| Formula | Symmetry | Theory | Remark | Formation energy [eV per atom] |
|---|---|---|---|---|
| KLuO2 | R3m | WC | doubtful: it includes the strain energy of another functional's geometry | -2.8 |
| HfZr3C4 | Cmmm | HSE06 | - | -1.0 |
| MgRh2AgB | P4/mmm | HSE06 | - | -0.4 |
| ordered BeS0.5Se0.5 | I-42d | r2SCAN | - | -1.1 |